Task: estimate the r2SCAN+rVV10 result for an As$_\text{i}$ center in 2H-MoS$_{2}$.
Answer: distance from the As atom to its nearest neighbour, S (charge +2) 2.46 Å, distance from the As atom to its nearest neighbour, S (charge +1) 2.46 Å and distance from the As atom to its nearest neighbour, S (charge -1) 2.06 Å

Task: estimate the r2SCAN+rVV10 result for an As$_\text{i}$ center in tungstenite (WS$_{2}$) [P6$_{3}$/mmc, No. 194] (remark: this charge state isn't settled).
Answer: distance from the As atom to its nearest neighbour, S (charge +1) 2.48 Å

Q: What does DD-RSH-CAM give for an As$_\text{i}$ center in CdI2-type HfS$_{2}$?
A: The distance from the As atom to its nearest neighbour, S (charge +1) is 2.64 Å and the distance from the As atom to its nearest neighbour, S (charge -1) is 2.21 Å.

Task: estimate the DD-RSH-CAM result for an As$_\text{i}$ center in zincblende CdS.
Answer: distance from the As atom to its nearest neighbour, S (charge +1) 2.29 Å and distance from the As atom to its nearest neighbour, S (charge 0) 2.19 Å

Task: estimate the hybrid DFT (HSE06) result for an As$_\text{i}$ center in ordered GeSe$_{0.75}$S$_{0.25}$ [P$\bar{1}$, No. 2] (an ordered alloy).
Answer: distance from the As atom to its nearest neighbour, S (charge +3) 2.26 Å, distance from the As atom to its nearest neighbour, Se (charge +1) 2.36 Å and distance from the As atom to its nearest neighbour, S (charge -1) 2.19 Å